DFT results

amorphous SiO2 surface with 4.1 OH groups per nm², gain peak (mostly the antisymmetric Si-O stretch of O bonded to two Si) in the infrared difference spectrum (after less before, reacting groups only, field normal to the surface, 20 cm-1 line width) of the step O-H* + SiMe3(NC4H8) → O-SiMe2(NC4H8)* + CH4, simulation cell of 1.5 nm² / r²SCAN+rVV10 (remark: such values missed their lab check in r2SCAN+rVV10; one small patch, and a learned potential made the glass; the product may have lower forms) / harmonic vibrational frequency 1133 cm-1